HSE06 run on beta-Ga₂O₃ in C2/m, Cd incorporated on the Ga sublattice (Cd_Ga), in its lowest form at each charge (remark: the supercell may bias an open shell's anisotropy; not checked against measurements) finished: minimum principal component of the elastic dipole tensor, charge state +1, Fermi level at the valence band maximum (positive for expansion) = 7.0 eV, intermediate principal double-force moment of the defect (elastic dipole, positive = expansive), charge +1, Fermi level at the top of the valence band = 11.0 eV, largest eigenvalue of the defect force-dipole tensor at charge +1, with the Fermi level at the valence band edge (positive when the defect expands the lattice) = 11.7 eV
HSEsol run on low quartz (SiO₂), complex formed by Mg incorporated on the Si sublattice and P incorporated on the Si sublattice (Mg_Si–P_Si), in its lowest form at each charge (remark: the supercell may bias an open shell's anisotropy; not checked against measurements) finished: P_min (q = 0), lowest principal value of the elastic dipole tensor Pij (P > 0 for expansion) = -1.3 eV, second-largest principal component of the elastic dipole tensor for charge state 0 (positive if the defect expands the lattice) = -1.1 eV, elastic dipole tensor, max. principal value (q = 0, > 0 for expansion) = 6.1 eV
DD-r2SCAN run on anatase TiO₂, complex formed by F incorporated on the O sublattice and Y incorporated on the Ti sublattice (F_O–Y_Ti), in its lowest form at each charge (remark: not checked against measurements) finished: P_min (q = 0), lowest principal value of the elastic dipole tensor Pij (P > 0 for expansion) = 18.1 eV, second-largest principal component of the elastic dipole tensor for charge state 0 (positive if the defect expands the lattice) = 20.0 eV, elastic dipole tensor, max. principal value (q = 0, > 0 for expansion) = 26.8 eV
HSE06 run on BN in F4̄3m, complex formed by C incorporated on the B sublattice and C incorporated on the B sublattice (C_B–C_B), in its lowest form at each charge (remark: the pair may not be bound; not checked against measurements) finished: minimum principal component of the elastic dipole tensor, charge state +2, Fermi level at the valence band maximum (positive for expansion) = -5.9 eV, intermediate principal double-force moment of the defect (elastic dipole, positive = expansive), charge +2, Fermi level at the top of the valence band = -5.1 eV, largest eigenvalue of the defect force-dipole tensor at charge +2, with the Fermi level at the valence band edge (positive when the defect expands the lattice) = -4.6 eV
HSE06 run on theta-Al2O3 in C2/m, Mg on Al's site next to Si on Al's site, in its lowest form at each charge (remark: not checked against measurements) finished: P_min (q = 0), lowest principal value of the elastic dipole tensor Pij (P > 0 for expansion) = 0.5 eV, second-largest principal component of the elastic dipole tensor for charge state 0 (positive if the defect expands the lattice) = 4.8 eV, elastic dipole tensor, max. principal value (q = 0, > 0 for expansion) = 5.8 eV
DD-r2SCAN run on cubic Y₂O₃, complex formed by Hf incorporated on the Y sublattice and interstitial O (Hf_Y–Oᵢ), in its lowest form at each charge (remark: the supercell may bias an open shell's anisotropy; unreliable, as a carrier is only weakly bound; not checked against measurements) finished: minimum principal component of the elastic dipole tensor, charge state -2, Fermi level at the valence band maximum (positive for expansion) = 0.8 eV, intermediate principal double-force moment of the defect (elastic dipole, positive = expansive), charge -2, Fermi level at the top of the valence band = 4.5 eV, largest eigenvalue of the defect force-dipole tensor at charge -2, with the Fermi level at the valence band edge (positive when the defect expands the lattice) = 5.1 eV
DD-r2SCAN run on zinc-blende GaAs in F4̄3m, complex formed by Te incorporated on the As sublattice and a missing Ga atom (Te_As–v_Ga), in its lowest form at each charge (remark: the spin is unsure) finished: P_min (q = 0), lowest principal value of the elastic dipole tensor Pij (P > 0 for expansion) = -2.6 eV, second-largest principal component of the elastic dipole tensor for charge state 0 (positive if the defect expands the lattice) = -2.4 eV, elastic dipole tensor, max. principal value (q = 0, > 0 for expansion) = 2.3 eV
r2SCAN run on diamond cubic Si, complex formed by Sb on a lattice site and Se on a lattice site (Sb_Si–Se_Si), in its lowest form at each charge finished: minimum principal component of the elastic dipole tensor, charge state +1, Fermi level at the valence band maximum (positive for expansion) = 6.4 eV, intermediate principal double-force moment of the defect (elastic dipole, positive = expansive), charge +1, Fermi level at the top of the valence band = 6.4 eV, largest eigenvalue of the defect force-dipole tensor at charge +1, with the Fermi level at the valence band edge (positive when the defect expands the lattice) = 16.9 eV
HSE06 run on hexagonal GaN, Os incorporated on the Ga sublattice (Os_Ga), in its lowest form at each charge (remark: not checked against measurements) finished: minimum principal component of the elastic dipole tensor, charge state +2, Fermi level at the valence band maximum (positive for expansion) = 1.4 eV, intermediate principal double-force moment of the defect (elastic dipole, positive = expansive), charge +2, Fermi level at the top of the valence band = 8.5 eV, largest eigenvalue of the defect force-dipole tensor at charge +2, with the Fermi level at the valence band edge (positive when the defect expands the lattice) = 9.3 eV
HSEsol run on rhombohedral LaAlO₃ in R3̄c, complex formed by Hf incorporated on the Al sublattice and Sr incorporated on the La sublattice (Hf_Al–Sr_La), in its lowest form at each charge (remark: rough, as the host's stress is far from linear; not checked against measurements) finished: P_min (q = 0), lowest principal value of the elastic dipole tensor Pij (P > 0 for expansion) = 19.2 eV, second-largest principal component of the elastic dipole tensor for charge state 0 (positive if the defect expands the lattice) = 20.3 eV, elastic dipole tensor, max. principal value (q = 0, > 0 for expansion) = 21.5 eV
HSE06 run on cubic ZnTe, Sb incorporated on the Zn sublattice (Sb_Zn), in its lowest form at each charge (remark: not checked against measurements) finished: P_min (q = 0), lowest principal value of the elastic dipole tensor Pij (P > 0 for expansion) = 5.0 eV, second-largest principal component of the elastic dipole tensor for charge state 0 (positive if the defect expands the lattice) = 8.0 eV, elastic dipole tensor, max. principal value (q = 0, > 0 for expansion) = 8.0 eV
DD-r2SCAN run on sinoite (Si₂N₂O), Sc incorporated on the Si sublattice (Sc_Si), in its lowest form at each charge (remark: the supercell may bias an open shell's anisotropy; not checked against measurements) finished: minimum principal component of the elastic dipole tensor, charge state +1, Fermi level at the valence band maximum (positive for expansion) = 0.9 eV, intermediate principal double-force moment of the defect (elastic dipole, positive = expansive), charge +1, Fermi level at the top of the valence band = 13.0 eV, largest eigenvalue of the defect force-dipole tensor at charge +1, with the Fermi level at the valence band edge (positive when the defect expands the lattice) = 14.1 eV
r2SCAN run on GaSb-I, complex formed by a Ga-on-Sb antisite defect and a Ga-on-Sb antisite defect (Ga_Sb–Ga_Sb), in its lowest form at each charge (remark: not checked against measurements) finished: minimum principal component of the elastic dipole tensor, charge state -2, Fermi level at the valence band maximum (positive for expansion) = -15.2 eV, intermediate principal double-force moment of the defect (elastic dipole, positive = expansive), charge -2, Fermi level at the top of the valence band = -2.6 eV, largest eigenvalue of the defect force-dipole tensor at charge -2, with the Fermi level at the valence band edge (positive when the defect expands the lattice) = -1.4 eV
r2SCAN run on C in Fd3̄m, complex formed by S on a lattice site and a H interstitial (S_C–Hᵢ), in its lowest form at each charge finished: P_min (q = 0), lowest principal value of the elastic dipole tensor Pij (P > 0 for expansion) = 17.0 eV, second-largest principal component of the elastic dipole tensor for charge state 0 (positive if the defect expands the lattice) = 24.6 eV, elastic dipole tensor, max. principal value (q = 0, > 0 for expansion) = 49.2 eV
HSE06 run on ZrSiO4 in I41/amd, interstitial Mn, in the lowest form on its migration path (remark: the supercell may bias an open shell's anisotropy; not checked against measurements) finished: P_min (q = 0), lowest principal value of the elastic dipole tensor Pij (P > 0 for expansion) = 13.8 eV, second-largest principal component of the elastic dipole tensor for charge state 0 (positive if the defect expands the lattice) = 20.1 eV, elastic dipole tensor, max. principal value (q = 0, > 0 for expansion) = 23.6 eV
HSE06 run on wurtzite BeO, N interstitial (Nᵢ), in the lowest form on its migration path (remark: not checked against measurements) finished: minimum principal component of the elastic dipole tensor, charge state -1, Fermi level at the valence band maximum (positive for expansion) = 15.6 eV, intermediate principal double-force moment of the defect (elastic dipole, positive = expansive), charge -1, Fermi level at the top of the valence band = 17.8 eV, largest eigenvalue of the defect force-dipole tensor at charge -1, with the Fermi level at the valence band edge (positive when the defect expands the lattice) = 29.8 eV
HSE06 run on baddeleyite-type HfO₂, complex formed by S incorporated on the O sublattice and Ti incorporated on the Hf sublattice (S_O–Ti_Hf), in its lowest form at each charge (remark: the supercell may bias an open shell's anisotropy; not checked against measurements) finished: minimum principal component of the elastic dipole tensor, charge state -2, Fermi level at the valence band maximum (positive for expansion) = -3.1 eV, intermediate principal double-force moment of the defect (elastic dipole, positive = expansive), charge -2, Fermi level at the top of the valence band = 11.3 eV, largest eigenvalue of the defect force-dipole tensor at charge -2, with the Fermi level at the valence band edge (positive when the defect expands the lattice) = 21.4 eV
HSEsol run on MgO in Fm-3m, Li on Mg's site next to Li on Mg's site, in its lowest form at each charge (remark: the supercell may bias an open shell's anisotropy; not checked against measurements) finished: P_min (q = 0), lowest principal value of the elastic dipole tensor Pij (P > 0 for expansion) = -3.6 eV, second-largest principal component of the elastic dipole tensor for charge state 0 (positive if the defect expands the lattice) = -0.9 eV, elastic dipole tensor, max. principal value (q = 0, > 0 for expansion) = 6.8 eV
DD-r2SCAN run on α-quartz GeO₂, S incorporated on the O sublattice (S_O), in its lowest form at each charge (remark: not checked against measurements) finished: P_min (q = 0), lowest principal value of the elastic dipole tensor Pij (P > 0 for expansion) = 2.2 eV, second-largest principal component of the elastic dipole tensor for charge state 0 (positive if the defect expands the lattice) = 3.6 eV, elastic dipole tensor, max. principal value (q = 0, > 0 for expansion) = 8.0 eV
PBEsol run on rock-salt TaC, complex formed by In incorporated on the Ta sublattice and a missing Ta atom (In_Ta–v_Ta), in the lowest form on its migration path (remark: a rival form or path lies close; not checked against measurements) finished: lowest eigenvalue of the elastic dipole tensor (positive for lattice expansion) = 1.1 eV, intermediate eigenvalue of the elastic dipole tensor (positive for lattice expansion) = 3.7 eV, largest eigenvalue of the defect force-dipole tensor (positive when the defect expands the lattice) = 3.7 eV
r2SCAN run on ordered Hf₀.₅Zr₀.₅O₂ in Pc, complex formed by C incorporated on the O sublattice and Y incorporated on the Hf sublattice (C_O–Y_Hf), an ordered alloy, in its lowest form at each charge (remark: not checked against measurements) finished: minimum principal component of the elastic dipole tensor, charge state +1, Fermi level at the valence band maximum (positive for expansion) = 8.4 eV, intermediate principal double-force moment of the defect (elastic dipole, positive = expansive), charge +1, Fermi level at the top of the valence band = 16.0 eV, largest eigenvalue of the defect force-dipole tensor at charge +1, with the Fermi level at the valence band edge (positive when the defect expands the lattice) = 22.9 eV
r2SCAN run on zincite (ZnO), complex formed by Ag incorporated on the Zn sublattice and a missing Zn atom (Ag_Zn–v_Zn), in its lowest form at each charge (remark: not checked against measurements) finished: minimum principal component of the elastic dipole tensor, charge state -1, Fermi level at the valence band maximum (positive for expansion) = -5.4 eV, intermediate principal double-force moment of the defect (elastic dipole, positive = expansive), charge -1, Fermi level at the top of the valence band = 2.4 eV, largest eigenvalue of the defect force-dipole tensor at charge -1, with the Fermi level at the valence band edge (positive when the defect expands the lattice) = 4.3 eV
HSE06 run on 4H-SiC, complex formed by a Si-on-C antisite defect and Ti incorporated on the Si sublattice (Si_C–Ti_Si), in its lowest form at each charge (remark: not checked against measurements) finished: P_min (q = 0), lowest principal value of the elastic dipole tensor Pij (P > 0 for expansion) = 14.8 eV, second-largest principal component of the elastic dipole tensor for charge state 0 (positive if the defect expands the lattice) = 33.0 eV, elastic dipole tensor, max. principal value (q = 0, > 0 for expansion) = 33.0 eV
r2SCAN run on wurtzite AlN in P6₃mc, complex formed by C incorporated on the N sublattice and Zn incorporated on the Al sublattice (C_N–Zn_Al), in its lowest form at each charge (remark: the pair may not be bound; not checked against measurements) finished: minimum principal component of the elastic dipole tensor, charge state -2, Fermi level at the valence band maximum (positive for expansion) = -3.0 eV, intermediate principal double-force moment of the defect (elastic dipole, positive = expansive), charge -2, Fermi level at the top of the valence band = 19.6 eV, largest eigenvalue of the defect force-dipole tensor at charge -2, with the Fermi level at the valence band edge (positive when the defect expands the lattice) = 19.6 eV
HSE06 run on zinc-blende ZnS in F4̄3m, As interstitial (Asᵢ), in the lowest form on its migration path (remark: a rival form or path lies close; not checked against measurements) finished: minimum principal component of the elastic dipole tensor, charge state -1, Fermi level at the valence band maximum (positive for expansion) = 12.4 eV, intermediate principal double-force moment of the defect (elastic dipole, positive = expansive), charge -1, Fermi level at the top of the valence band = 14.0 eV, largest eigenvalue of the defect force-dipole tensor at charge -1, with the Fermi level at the valence band edge (positive when the defect expands the lattice) = 17.6 eV
DD-r2SCAN run on beta-Si₃N₄, complex formed by P incorporated on the Si sublattice and Ti incorporated on the Si sublattice (P_Si–Ti_Si), in its lowest form at each charge (remark: the supercell may bias an open shell's anisotropy; not checked against measurements) finished: P_min (q = 0), lowest principal value of the elastic dipole tensor Pij (P > 0 for expansion) = 4.0 eV, second-largest principal component of the elastic dipole tensor for charge state 0 (positive if the defect expands the lattice) = 10.0 eV, elastic dipole tensor, max. principal value (q = 0, > 0 for expansion) = 16.9 eV
HSE06 run on HfSiO₄ in I4₁/amd, Pt interstitial (Ptᵢ), in the lowest form on its migration path (remark: not checked against measurements) finished: minimum principal component of the elastic dipole tensor, charge state +2, Fermi level at the valence band maximum (positive for expansion) = 9.3 eV, intermediate principal double-force moment of the defect (elastic dipole, positive = expansive), charge +2, Fermi level at the top of the valence band = 19.2 eV, largest eigenvalue of the defect force-dipole tensor at charge +2, with the Fermi level at the valence band edge (positive when the defect expands the lattice) = 25.3 eV
HSE06 run on monoclinic ZrO2 in P21/c, La on Zr's site next to N on O's site, in its lowest form at each charge (remark: not checked against measurements) finished: P_min (q = 0), lowest principal value of the elastic dipole tensor Pij (P > 0 for expansion) = 13.6 eV, second-largest principal component of the elastic dipole tensor for charge state 0 (positive if the defect expands the lattice) = 20.3 eV, elastic dipole tensor, max. principal value (q = 0, > 0 for expansion) = 27.5 eV
r2SCAN run on cubic Sc₂O₃, complex formed by Hf incorporated on the Sc sublattice and a missing Sc atom (Hf_Sc–v_Sc), in the lowest form on its migration path (remark: not checked against measurements) finished: minimum principal component of the elastic dipole tensor, charge state -2, Fermi level at the valence band maximum (positive for expansion) = 6.2 eV, intermediate principal double-force moment of the defect (elastic dipole, positive = expansive), charge -2, Fermi level at the top of the valence band = 6.6 eV, largest eigenvalue of the defect force-dipole tensor at charge -2, with the Fermi level at the valence band edge (positive when the defect expands the lattice) = 14.4 eV
DD-r2SCAN run on rutile SnO₂ in P4₂/mnm, vanadium incorporated on the Sn sublattice, in its lowest form at each charge (remark: the supercell may bias an open shell's anisotropy; not checked against measurements) finished: minimum principal component of the elastic dipole tensor, charge state -1, Fermi level at the valence band maximum (positive for expansion) = -4.1 eV, intermediate principal double-force moment of the defect (elastic dipole, positive = expansive), charge -1, Fermi level at the top of the valence band = -3.6 eV, largest eigenvalue of the defect force-dipole tensor at charge -1, with the Fermi level at the valence band edge (positive when the defect expands the lattice) = -2.2 eV
HSE06 run on zinc-blende AlAs in F4̄3m, complex formed by Be incorporated on the Al sublattice and Be incorporated on the Al sublattice (Be_Al–Be_Al), in its lowest form at each charge (remark: not checked against measurements) finished: minimum principal component of the elastic dipole tensor, charge state -1, Fermi level at the valence band maximum (positive for expansion) = -12.9 eV, intermediate principal double-force moment of the defect (elastic dipole, positive = expansive), charge -1, Fermi level at the top of the valence band = -8.3 eV, largest eigenvalue of the defect force-dipole tensor at charge -1, with the Fermi level at the valence band edge (positive when the defect expands the lattice) = -8.1 eV